{"compound": "CdInPSe", "space_group": "R3m", "method": "DFT (PBEsol)", "electron effective mass [electron masses]": 0.04}